Simulation summary

Within r²SCAN+rVV10, an unsupported 12-cation-layer (001) slab cleaved from ferroelectric o-ZrO2 (Pca21) (polar axis c, bare, faces named by its polarization as cut) (remark: not checked against measurements; the film left that phase as it relaxed, and what it became depends on the search) is found to have a half the slab's total excess 2D stress along the 5.06 Å lattice vector (tensile positive) of -15.05 N/m, a surface excess stress per side of the slab, at right angles to the 5.06 Å cell axis (negative if compressive) of -9.43 N/m and an absolute in-plane excess shear stress per surface parallel to the 5.06 Å cell edge of 0.03 N/m.